Calculated properties

When the (001) face of MgO (magnesium oxide) in Fm-3m (film 4.2 angstroms in thickness) is calculated with HSE06@PBE, the E_vac − E_CBM is 1.60 eV. Measurements on MgO (rocksalt, Fm-3m) find an electron affinity of 0.85 eV (300 K).

We ran r²SCAN on a Ga2CO(11-20) slab in P3m1 (film 5.0 angstroms in thickness) and found that its E_vac − E_CBM is 5.12 eV.